{"formula": "baddeleyite-type HfO2", "case": "Li(i)–Ba(Hf) center, charge 0, spin 1/2, about C1 symmetry, nucleus: Hf with 7 O at 2.02 to 2.22 Å, 2.17 Å from the atom with the most spin", "xc": "r2SCAN on HSE06 geometries", "remark": "this charge is never the stable one", "Voronoi atomic spin population ρ [electrons]": -0.006}